| Crystal | Symmetry | Case | Method | Remark | Result |
|---|---|---|---|---|---|
| YPd2Ga | #62 | - | DFT (r2SCAN) | - | highest phonon frequency 241 cm-1; mean phonon frequency 132 cm-1; Debye temperature of the mean phonon frequency 254 K; widest phonon gap 9 cm-1; zero point energy 24.6 meV/atom; isochoric specific heat at 298 K 0.258 J/(g K) |
| Cu2HgGeSe2S2 | C2 | electrons | r2SCAN with spin–orbit coupling | The undoped crystal's own electrons and holes change the coefficient by 10 μV/K or more up to 10¹⁸ per cm³ at 300 K, up to 10¹⁹ at 600 K and up to 10¹⁹ at 900 K, and the second set's often at heavier doping and lower temperature too. Those values hang on the gap, and on giving electrons and holes the same relaxation time. r2SCAN usually makes a gap too narrow. HSE06 gives these bands a gap of 0.74 eV | Seebeck coefficient at 600 K (doping 1e+18 per cm³) -79 μV/K; Seebeck coefficient at 600 K (doping 1e+19 per cm³) -102 μV/K; Seebeck coefficient at 600 K (doping 1e+20 per cm³) -88 μV/K |